First-principles data

When Mg₂SiO₄ in I4̄2d is calculated with LDA (remark: doubtful: it includes the strain energy of another functional's geometry), the formation energy is -3.07 eV/atom. As measured, Mg2SiO4 (olivine, Pnma) has a formation enthalpy of -2170.4 kJ/mol (298.15 K).